DFT-r2SCAN run on NbGeH (P-6m2), (10-11) surface finished: γ_surf = 1.96 J/m2
r2SCAN+rVV10 run on BaSrMgAs2 (Cmc21), (010) surface finished: γ_surf = 0.81 J/m2
r2SCAN+rVV10 run on SbS₂ (P2₁), (111̄) face finished: γ_surf = 0.30 J/m2
DFT-r2SCAN run on cadmoindite (CdIn₂S₄), (100) face finished: γ_surf = 0.55 J/m2
DFT-r2SCAN run on Ti₃Al₃C (Fd3̄m), (110) face finished: γ_surf = 1.90 J/m2
DFT-r2SCAN run on K₄ReO₅ (I4), (112) face (remark: perhaps lowered by a distortion) finished: γ_surf = 0.34 J/m2
r2SCAN+rVV10 run on Cu₂CdGeTe₃Se (Cm), (100) face (remark: may be polar) finished: γ_surf = 0.53 J/m2
DFT-r2SCAN run on Ta4Co2C (Fd-3m), (111) surface finished: γ_surf = 2.90 J/m2